1. hydrogen-passivated Ge(100)-2×1 surface with one hydrogen atom on each dimer atom, etch step (*Ge)2(*GeH)GeBr + HF(g) → (*Ge)2GeBrF + *GeH2 (HF breaking the Ge-Ge dimer bond), 1.28 nm² supercell: r2SCAN+rVV10 interatomic distance between the newly bonded Ge and F atoms in the product 1.77 Å, interatomic distance between the newly bonded Ge and H atoms in the product 1.52 Å
2. monoclinic ZrO2 (P21/c), F on O's site next to Si on Zr's site, charge 0, spin 1/2, on the O site with 4 Zr at a mean 2.21 Å, about C1 symmetry, nucleus: Zr with 7 O at 2.05 to 2.28 Å, 3.43 Å from the atom with the most spin: DD-PBE0 on HSE06 geometries (remark: this charge is never the stable one; the isotropic part is numerically unsure by about 3 MHz; the isotropic part lacks core polarization) isotropic hyperfine parameter a for zirconium-91 -7.83 MHz
3. hydroxylated monoclinic HfO2(-111), with 2.3 terminal OH and 2.3 bridging OH per nm², gain peak (mostly the antisymmetric deformation of CH3 bonded to C; the lower in wavenumber of 2 such) in the infrared difference spectrum (after less before, reacting groups only, field normal to the surface, 20 cm-1 line width) of the step O-H* + AlEt3 → O-AlEt2* + C2H6, 1.3 nm² cell: r2SCAN+rVV10 (remark: such values missed their lab check in r2SCAN+rVV10; the product may have lower forms) harmonic frequency 1465 cm⁻¹
4. Si_2O≡Si• dangling bond with added OH, near the HfSiO<sub>4</sub>/Si(001) interface, 0.7 Å into the silicon from its upper (001) interface with HfSiO<sub>4</sub> (interface 1): HSE06 (remark: one site in one model; the site was built around H, so may be tight; a lower structure may be missing; not checked against measurements) binding energy (positive if bound) relative to a free OH radical, charge 0 before and after 4.91 eV, energy released on binding a free OH radical, E<sub>F</sub> at the VBM of Si 4.55 eV, ΔE<sub>b</sub> (positive if bound) vs. free •OH, E<sub>F</sub> = (E<sub>VBM</sub> + E<sub>CBM</sub>)/2 of Si 4.91 eV, energy to remove the bound OH as a free radical, with E<sub>F</sub> at the CBM of Si 4.85 eV
5. RuCl4* + AlH3* -> AlH3Cl* + RuCl3* on Al/Ru-terminated RuAl (110): r2SCAN+rVV10//rev-vdW-DF2 (remark: the same calculation in rev-vdW-DF2 missed its lab check; only an estimate, as no saddle converged; the slab's lower magnetic state isn't used; further bonds break past the saddle) E<sub>TS</sub> − E<sub>IS</sub>, with the reactants adsorbed separately as the initial state 1.10 eV
6. amorphous oxide with a metal composition of In:Ga:Zn = 2:1:3, In atom (bonded to 6 O; 3.81 Å from the defect) at an O vacancy (charge +2; the missing O was bonded to 3 In and 1 Zn; nearest metals In at 2.2 Å, Zn at 2.4 Å, In at 2.4 Å, In at 2.5 Å and Zn at 2.8 Å): r²SCAN (remark: such values missed their lab check, which had only other elements; a learned potential made the glass) ¹¹⁵In NMR quadrupolar coupling parameter C_Q -108 MHz, asymmetry parameter of the nuclear quadrupole interaction 0.85
7. hydroxylated hexagonal La<sub>2</sub>O<sub>3</sub>(0001) surface at a coverage of 10.0 OH nm⁻², intact adsorbed MeOH, coverage = 0.83/nm2: r2SCAN on r2SCAN+rVV10 geometries (remark: one of several forms of this termination; the surface is metastable, as it has a lower form; a bond of the surface opens) ΔE<sub>vac</sub> (adsorbate-covered minus adsorbate-free surface) 0.06 eV
8. 1H-MoS<sub>2</sub> monolayer (free-standing) with one upper-face S replaced by O, plus one Cl atom: r2SCAN+rVV10 (remark: bonds of the sheet break open; new bonds form within the sheet; the atom probably desorbs more easily than it passes) zero-point correction to the barrier to pass through the sheet from where it lands (from above) 0.03 eV